hydroxylated β-Ga$_2$O$_3$(010) surface (5.8 terminal OH nm⁻², 5.8 bridging OH nm⁻²), reaction O-H* + Ga(NMe2)3 → O-Ga(NMe2)2* + HNMe2 (first ligand exchange), 1.37 nm² supercell by rev-vdW-DF2//r2SCAN+rVV10 (remark: not checked against measurements; a surface atom is also pulled from its site; other bonds change too) -> energy of reaction between isolated reactants and isolated products -1.38 eV, E$_{des}$ of the gaseous product 0.08 eV
baddeleyite-type hafnium dioxide, Ca-Nb pair (Ca$_{\mathrm{Hf}}$–Nb$_{\mathrm{Hf}}$), charge 0, spin 1/2, about C1 symmetry, nucleus: Nb with 7 O at 1.86 to 2.32 Å, part of the defect, 3.73 Å from the atom with the most spin by DD-PBE0 on HSE06 geometries (remark: this charge is never the stable one) -> net spin within the atom's Voronoi cell -0.001 electrons
4H-SiC in P63mc, Al on C's site, 4H polytype, hexagonal (h) C site, charge +3, 2 unpaired electrons, Al relaxed off the site, like an interstitial beside a vacancy, no free-carrier scattering, 1e20 defects/cm³, averaged over directions by PBEsol (partly with r2SCAN force constants) + T-matrix and Boltzmann transport (remark: the same calculation in r2SCAN missed its lab check on dopants that give free carriers; the defect's scattering is probably a little low; leaves out scattering by the defect's spin or reorientation; from a small supercell, whose images affect the defect strongly) -> κ$_{lat}$(200 K) 186 W m⁻¹ K⁻¹, κ$_{lat}$(400 K) 92.9 W m⁻¹ K⁻¹, κ$_{lat}$(600 K) 67.2 W m⁻¹ K⁻¹
reaction Ru(CH3)Cp(CO)2* → Ru(CH3)(CO)2* + (Cp)* on Ru(0001) precovered with 7.5 NH per nm², supercell area of 1.59 nm² by RPBE//rev-vdW-DF2 (remark: the layer has a lower arrangement that the search missed; DFT didn't follow the whole path; an earlier saddle may be higher) -> saddle-point energy with respect to the gaseous reactant 2.72 eV
individual Zn atom on an uncovered TaC(100) substrate by r2SCAN+rVV10 (remark: this method missed its lab check on barriers) -> hopping diffusion barrier E$_{hop}$ along the lowest-barrier direction 0.018 eV
cristobalite-like germanium diselenide in I$\bar{4}$2d, tetragonal, Ti in an interstitial position by r2SCAN+rVV10 -> distance between Ti and its nearest neighbor Se in the +3 charge state 2.55 angstrom, distance between Ti and its nearest neighbor Se in the +2 charge state 2.55 angstrom, distance between Ti and its nearest neighbor Se in the 0 charge state 2.55 angstrom, distance between Ti and its nearest neighbor Se in the -1 charge state 2.47 angstrom, distance between Ti and its nearest neighbor Se in the -2 charge state 2.41 angstrom, distance between Ti and its nearest neighbor Se in the -3 charge state 2.43 angstrom
wurtzite aluminum nitride, Mg-Si pair (Mg$_{\mathrm{Al}}$–Si$_{\mathrm{Al}}$), charge +1, spin 1/2, about C1 symmetry, nucleus: Al with 4 N at 1.86 to 1.91 Å, 1.91 Å from the atom with the most spin by DD-PBE0 on HSE06 geometries -> quadrupole coupling constant C$_Q$(²⁷Al) 5.67 MHz, net spin within the atom's Voronoi cell -0.004 electrons
an intermediate of the gas-phase silylation Pt(CH3)2(cod) + SiHCl3 → Pt(SiCl3)(CH3)(cod) + CH4, singlet, whose only reacting bonds are the old Pt-C and the new Pt-Si; cod: 1,5-cyclooctadiene by r2SCAN-D4//ωB97X-D3(BJ) (remark: not checked against measurements) -> enthalpy change from the free reactants at 298 K -16.6 kJ mol⁻¹
amorphous In-Ga-Zn-O (In:Ga:Zn = 2:1:2), O atom (bonded to 2 Ga and 2 Zn at 1.90 to 2.05 Å), melt-quench model no. 6, without defects by r2SCAN with semicore states (remark: such values missed their lab check; a learned potential made the glass) -> ¹⁷O C_Q -2.37 MHz
interstitial H in the Si$_3$N$_4$/Si(001) interface region, depth of 1.5 Å in amorphous Si$_3$N$_4$ from interface 2, 1 N neighbor(s) in charge state +1, 1 Si neighbor(s) in charge state -1 by hybrid DFT (HSE06) (remark: one site in one model; a metastable level; the H stays a proton, with its electrons on the stack's own atoms; its depth differs with its charge; this method missed its lab check) -> ε(0/-1) − E$_{VBM}$, Si 0.68 eV, E$_c$ − E(0/-1), Si 0.44 eV, (0/-1) charge transition level above the VBM of amorphous Si$_3$N$_4$ 2.15 eV, trap depth below the conduction band of amorphous Si$_3$N$_4$, 0/-1 transition 2.30 eV
amorphous In-Ga-Zn-O (In:Ga:Zn = 1:1:2), O atom (bonded to 1 In, 1 Ga and 2 Zn at 1.86 to 2.14 Å), melt-quench model no. 7, without defects by r2SCAN with semicore states (remark: such values missed their lab check; a learned potential made the glass) -> ¹⁷O C_Q -4.00 MHz
[WO$_4$]²⁻(aq) + C$_6$H$_6$O(aq) ⇌ [WO$_3$(C$_6$H$_5$O)(OH)]²⁻(aq), ligand, in any protonation state: phenolate by r2SCAN-D4/SMD//B3LYP-D4 with no outer waters (remark: not checked against measurements, and ωB97M-V/SMD's mean absolute error on binding constants is 9.3 log units) -> logarithm of the equilibrium constant (log_10 K) at 25 °C -4.8
amorphous oxide of Ga and Zn in the atomic ratio 5:1, O atom (bonded to 3 Ga at 1.84 to 2.06 Å), melt-quench model no. 3, without defects by LAK on r2SCAN geometries (remark: such values missed their lab check; a learned potential made the glass) -> ¹⁷O C_Q 4.68 MHz
Hf$_{0.5}$Zr$_{0.5}$O$_2$ in the centrosymmetric, antipolar orthorhombic Pbca structure, epitaxially strained to the (101) plane of the polar phase at +1% biaxial strain, in its own lowest-energy orientation, single Hf$_{16}$Zr$_{16}$O$_{64}$ SQS by DFT (LDA) (remark: not checked against measurements) -> relative energy with respect to the ferroelectric Pca2_1 film -12.4 meV per formula unit
bare, distorted (100) surface of cubic TaN, N atom (bonded to 2 C and Si) of intact adsorbed SiH3(NiPr2), coverage 0.65 × 10¹⁴ cm⁻² by r2SCAN ΔSCF on r2SCAN+rVV10 geometries (remark: its lab check passed, but had no case like this; the thin slab distorts; the surface is metastable, as it has a lower form; the slab is probably too thin, so it may be 0.4 eV off; at best metastable, as a reacted form is lower; the hole is probably overscreened in this small cell) -> N 1s BE (vs. E$_F$, one-point calibration to experiment) 399.09 eV, ΔBE(N 1s) vs. the substrate peak 0.67 eV, final-state contribution to the N 1s core-level shift relative to the substrate peak 1.27 eV
indium(III) phosphide (InP) in F$\bar{4}$3m, cubic, Ge substituting for In at the In-core 60° perfect dislocation, Burgers vector 1/2⟨110⟩, line along ⟨110⟩, glide plane (111), core structure: glide set, with a 5/7 ring and a single period, one defect per 16.7 Å of line by HSE06 on r2SCAN geometries (remark: the same calculation in r2SCAN missed its lab check in Si; includes the potential of a charged line, which depends on the cell) -> binding energy to the dislocation (positive = attractive) at a Fermi level 0.24 eV above the VBM 0.51 eV, binding energy to the dislocation (positive = attractive) at a Fermi level 1.2 eV above the VBM 1.18 eV
IrAl in Pm-3m, Os migration by the vacancy mechanism, starting from Os on Al's site and a vacancy of Al, whose lowest pair has Os moved to Ir's site by DFT (r2SCAN) (remark: not checked against measurements; the ideal crystal is unstable in this method; the host rearranges differently round the pair and the lone vacancy) -> E$_b$(solute–vacancy), with E$_b$ > 0 for attraction 0.55 eV
wet-etch cleavage of the Hf–O bond of Hf(OH)$_3$–OAl(OH)$_2$(H$_2$O) (doped/mixed HfO$_2$ cluster model) by HF$_2$⁻(aq), 3 additional explicit water molecules, 1 M etchant, pathway in which the metal first binds the incoming group by ωB97M-V/SMD//B3LYP-D4 (remark: this method missed its lab check; the change with temperature is unreliable; the metal has fewer neighbors than in many solids, so may react far more easily than its film; the metal may hold too few waters; ωB97M-V's barriers on metals are below measured ones; forms with a further bridge, which can be much lower, were left out) -> Gibbs free energy barrier at 80 °C (largest rise from the reactants or any preceding minimum) 41.5 kJ mol⁻¹, log10 of the per-bond transition state theory rate in s⁻¹ at 80 °C in 1 M etchant 6.7
vanadium trialuminide (Al$_3$V) in I4/mmm, tetragonal, C-vacancy pair (C$_{\mathrm{i}}$–Vac$_{\mathrm{Al}}$), empty 2b Al site, TiAl3-type (D0_22) structure by DFT (r2SCAN) (remark: not checked against measurements) -> E$_f$ − E$_f$,min for C sites, Al-rich limit bounded by zero native defect formation energy 1.40 eV, E$_f$ − E$_f$,min for C sites, V-rich limit bounded by zero native defect formation energy 0.60 eV, formation energy above that of the most favorable C site, for chemical potentials at the middle of their allowed range 1.00 eV
alpha-titanium, diffusion of the Pd$_{\mathrm{Ti}}$-V$_{\mathrm{Ti}}$ complex, path: the lowest for long-range travel within one plane by DFT (PBEsol) (remark: a rival form or path lies close; this method missed its lab check) -> activation energy for migration under hydrostatic strain, volume change -1.5% 0.778 eV, activation energy for migration under hydrostatic strain, volume change +1.5% 0.752 eV, E$_m$ at -2% biaxial (001) in-plane strain 0.777 eV, E$_m$ at +2% biaxial (001) in-plane strain 0.715 eV, minimum hopping barrier among orientations at ε = -1% under uniaxial stress σ ∥ [100] 0.738 eV, minimum hopping barrier among orientations at ε = +1% under uniaxial stress σ ∥ [100] 0.769 eV
single Ni-for-Ti substitution 2.8 Å deep in the Si/Ti-terminated C54-TiSi$_2$(131) slab, c > b > a cell setting by rev-vdW-DF2 -> Ni height above the topmost atoms of the clean surface -3.10 angstrom, off-site relaxation distance of nickel 0.29 angstrom, shortest Ni–Si distance 2.42 angstrom, q$_{Bader}$(Ni) -0.26 e, largest host-lattice atomic displacement u$_{max}$ 0.31 angstrom
bare ($\bar{1}$11) surface of monoclinic ZrO$_2$, intact adsorbed ClF3, coverage 0.75 × 10¹⁴ cm⁻² by r2SCAN on r2SCAN+rVV10 geometries (remark: at best metastable, as a reacted form is lower) -> adsorbate-induced vacuum level shift relative to the adsorbate-free surface 0.64 eV
CH$_3$OH* dissociation to CH$_3$O* + H* on Cl/Mo(110) with 8.9 Cl atoms/nm², supercell area of 1.12 nm² by RPBE//rev-vdW-DF2 (remark: it binds differently on the clean surface) -> ΔΔE_TS (covered − clean, each vs. gas phase) 1.55 eV
wurtzite gallium(III) nitride, Li-Be pair (Li$_{\mathrm{Ga}}$–Be$_{\mathrm{i}}$), charge +1, spin 1/2, about Cs symmetry, nucleus: Li with 4 N at 1.91 to 1.98 Å, 1 Be at 1.93 Å and 3 Ga at 2.28 to 2.40 Å, part of the defect, 1.93 Å from the atom with the most spin by DD-PBE0 on HSE06 geometries -> contact hyperfine coupling to the lithium-7 nucleus 15.7 MHz, ⁷Li dipolar hyperfine coupling T (A∥ = a$_{iso}$ + 2T) 4.30 MHz, ⁷Li quadrupolar coupling constant C$_Q$ -0.10 MHz, net spin within the atom's Voronoi cell 0.033 electrons
amorphous oxide of In and Zn in the atomic ratio 1:1, Zn atom (bonded to 4 O; 3.26 Å from the defect) at an O vacancy holding two H (charge 0; as two H on metals; the missing O was bonded to 3 In and 1 Zn; nearest metals Zn at 1.9 Å, In at 2.1 Å, In at 2.2 Å, In at 2.8 Å and In at 3.0 Å) by DFT (r2SCAN) (remark: such values missed their lab check; a learned potential made the glass) -> C_Q(⁶⁷Zn) 26.3 MHz, EFG tensor asymmetry 0.78
purple gold (AuAl$_2$) in Fm$\bar{3}$m, cubic, substitutional Ge on the Al site, chemical potentials bounded by the elemental phases or spontaneous vacancy formation, competing compounds not considered by optB86b-vdW on r2SCAN geometries (remark: not checked against measurements) -> solution energy of Ge under Au-rich conditions, relative to bulk Ge 0.28 eV, solution energy of Ge under Al-rich conditions, relative to bulk Ge 0.94 eV
reaction in water of the HF$_2$⁻ anion with the silicon nitride model compound SiF$_3$-N(SiH$_3$)$_2$ to break the Si–N bond, with 6 extra explicit water molecules and 1 M etchant, via an associative route by ωB97M-V/SMD//B3LYP-D4 (remark: this method missed its lab check; no saddle was found, so a constrained structure stands in for it) -> Gibbs free energy change at 25 °C from the separated reactants to transition state 1 (Si-F bond-forming step) 38.2 kJ mol⁻¹
amorphous InGaZnO$_4$ with a low mass density of 5.53 g cm⁻³, O atom (of those within 4 Å) whose 1s level changes most at interstitial H (charge -1) by DFT (r2SCAN) (remark: such values missed their lab check; a learned potential made the glass; some sites include a lasting rearrangement of the glass; most sites probably have a lower form) -> mean absolute nuclear quadrupole coupling constant C_Q of oxygen-17 across 32 sites 3.67 MHz, 32-site minimum of the magnitude of C_Q = eQV_zz/h for O-17 0.56 MHz, largest absolute ¹⁷O NQCC (C_Q) of 32 oxygen sites 6.37 MHz, 1σ spread in the magnitude of C_Q(¹⁷O) across 32 sites 1.41 MHz
aqueous cleavage of the Si-H bond of SiH-H on an edge of a ten-atom cage cut from silicon and capped with H, as on a (100) face (a cluster model of silicon) by HF2⁻ with NH4⁺, 3 additional explicit water molecules, 1 M preassociated etchant, associative pathway by PBE0-D3(BJ)/SMD//B3LYP-D4 (remark: this method missed its lab check) -> Gibbs free energy barrier at 25 °C (largest rise from the reactants or any preceding minimum) 85.0 kJ mol⁻¹, per-bond log10 TST rate (rate in s⁻¹) for 1 M preassociated etchant at T = 25 °C -2.1
amorphous oxide of In and Zn in the atomic ratio 2:1, O atom (bonded to 3 In and 1 Zn; to 2 In and 1 Zn without the defect; 3.61 Å from the defect) at an O vacancy holding two H (charge +2; as one H on metal and a hydroxyl; the missing O was bonded to 2 In and 2 Zn; nearest metals Zn at 2.2 Å, In at 2.2 Å, Zn at 2.3 Å, In at 2.6 Å and In at 2.9 Å) by DFT (r2SCAN) (remark: not checked against measurements; a learned potential made the glass; includes a lasting rearrangement of the glass; without the cell's charged background, about 0.2 eV higher per unit of positive charge; with the core hole its sign may differ) -> O 1s binding energy shift in the initial-state approximation, relative to the O mean in the pristine film 0.15 eV, defect-induced initial-state shift in the O 1s binding energy of the same atom 0.27 eV
tungsten (W) in Im$\bar{3}$m, cubic, Hf diffusing by the vacancy mechanism, occupying the W lattice site, associated with a missing W atom by DFT (r2SCAN) -> Bader atomic charge of hafnium in the transition-state configuration 1.33 e, transition-state hafnium magnetic moment 0 Bohr magnetons, transition-state relaxation volume -0.5 Å^3, d$_{min}$(Hf-W) at the TS 2.76 angstrom
silicon (Si) in Fd$\bar{3}$m, cubic, rhenium replacing silicon at the Shockley partial of 90° character, Burgers vector 1/6⟨112⟩, line along ⟨110⟩, glide plane (111), core structure: glide set, with the single-period reconstruction, one defect per 15.4 Å of line by DFT (r2SCAN) (remark: not checked against measurements) -> Fermi level above the bulk VBM at which the defect at the core changes between charge states 0 and -1 0.35 eV, 0/-1 charge-state transition energy in the bulk crystal, away from the dislocation, referenced to the bulk valence band edge 0.21 eV